compound & method & remark & result \\
\hline
P4₂/mnm RuO₂(100) on top of P4₂/mnm ZnF₂(100), coincidence cell 4 & r²SCAN+rVV10 & this method failed a lab check: work of separation & separation work 2.26 J/m2 \\
Fm3̄m Co₂FeAl(110) on top of F4̄3m BAs(110), coincidence cell 2 & r²SCAN+rVV10 & this method failed a lab check: work of separation & separation work 2.51 J/m2 \\
P42/mnm RuO2(100) on Fm-3m ScS(100) & r²SCAN+rVV10 & - & separation work 2.99 J/m2; shortest nearest-neighbour distance across the interface 1.83 angstrom; work function difference (RuO₂ minus ScS) 2.96 eV \\
P6̄m2 WC(101̄1) on top of Fd3̄m Ge(110), coincidence cell 3 & r²SCAN+rVV10 & this method failed a lab check: work of separation & separation work 2.92 J/m2 \\
Pbcn Mo2C(010) on P2/c ScNbO4(010) & r²SCAN+rVV10 & this method failed a lab check: work of separation & separation work 2.83 J/m2 \\
Cmcm Hf₃AlN(021) on top of Fm3̄m MgO(100) & r²SCAN+rVV10 & this method failed a lab check: work of separation & separation work 1.20 J/m2 \\
P6₃/mmc C(0001) on top of R3̄c Al₂O₃(0001) & r²SCAN+rVV10 & this method failed a lab check: work of separation & separation work 0.504 J/m2 \\
R-3m MgB9N(0001) on R-3c LaAlO3(0001) & r²SCAN+rVV10 & - & separation work 1.54 J/m2; shortest nearest-neighbour distance across the interface 1.40 angstrom; interface dipole 0.609 eV \\
P6₃/mmc Zn(0001) on top of Pm3̄m Cu₃Au(111) & r²SCAN+rVV10 & - & separation work 2.45 J/m2; shortest nearest-neighbour distance across the interface 2.60 angstrom; work function difference (Zn minus Cu₃Au) -0.779 eV \\
P3̄m1 Ti₂O(011̄1) on top of Pmc2₁ AlGaN₂(010) [wurtzite (10-10)] & r²SCAN+rVV10 & this method failed a lab check: work of separation & separation work 2.57 J/m2 \\
F4̄3m ZnTe(110) on top of I4/mmm La₂O₂Te(103) & r²SCAN+rVV10 & - & separation work 0.475 J/m2; shortest nearest-neighbour distance across the interface 2.00 angstrom; interface dipole 1.09 eV \\
P3̄m1 CaI₂(0001) on top of Pnma MgB₄(100) & r²SCAN+rVV10 & - & separation work 0.292 J/m2; shortest nearest-neighbour distance across the interface 3.13 angstrom; interface dipole -0.611 eV \\
Fm3̄m SrS(100) on top of R3̄m CsICl₂(123̄2) & r²SCAN+rVV10 & - & separation work 0.214 J/m2; shortest nearest-neighbour distance across the interface 3.12 angstrom; interface dipole 0.628 eV \\
I4/mmm Pt₂Si(100) on top of Fm3̄m MgO(100) & r²SCAN+rVV10 & this method failed a lab check: work of separation & separation work 0.854 J/m2 \\
W(110) on a ZnO(101̄0) substrate & r²SCAN+rVV10 & this method failed a lab check: a work of adhesion's change between two substrates & ideal work of separation (W_sep) 2.36 J/m2; work of adhesion W_ad (at most 2γ_metal) 2.36 J/m2; Young's contact angle 113 degrees \\
R3̄c Ti₂O₃(112̄0) on top of Amm2 La₄O₄Se₃(010) & r²SCAN+rVV10 & this method failed a lab check: work of separation & separation work 1.41 J/m2 \\
P6̄m2 MoC(101̄0) on top of Fm3̄m Cu(100) & r²SCAN+rVV10 & - & separation work 3.61 J/m2; shortest nearest-neighbour distance across the interface 1.90 angstrom; work function difference (MoC minus Cu) 0.896 eV \\
P4₂/mnm RuO₂(100) on top of P6₃/mmc Co(0001) & r²SCAN+rVV10 & - & separation work 3.05 J/m2; shortest nearest-neighbour distance across the interface 1.90 angstrom; work function difference (RuO₂ minus Co) 0.704 eV \\
Fm-3m Li2O(111) on 6H SiC(0001)A, fit 2 & r²SCAN+rVV10 & - & separation work 2.52 J/m2; shortest nearest-neighbour distance across the interface 1.84 angstrom; interface dipole -4.09 eV \\
Ir(001) on a tetragonal zirconia-type ZrO₂(101) substrate & r²SCAN+rVV10 & this method failed a lab check: a work of adhesion's change between two substrates & ideal work of separation (W_sep) 1.65 J/m2; work of adhesion W_ad (at most 2γ_metal) 1.65 J/m2; Young's contact angle 122 degrees \\
P3̄m1 SiTe₂(101̄0) on top of F4̄3m GaP(111)A, coincidence cell 3 & r²SCAN+rVV10 & this method failed a lab check: work of separation & separation work 1.14 J/m2 \\
Im-3m Na(110) on P63mc AlN(10-10), fit 2 & r²SCAN+rVV10 & this method failed a lab check: work of separation & separation work 0.995 J/m2 \\
Fm-3m NaI(100) on Fm-3m SnTe(100) & r²SCAN+rVV10 & - & separation work 0.398 J/m2; shortest nearest-neighbour distance across the interface 3.28 angstrom; interface dipole -0.368 eV \\
Pm3̄m SrTiO₃(110) on top of C2/m Zn₂V₂O₇(021) & r²SCAN+rVV10 & - & separation work 1.35 J/m2; shortest nearest-neighbour distance across the interface 1.94 angstrom; interface dipole -1.60 eV \\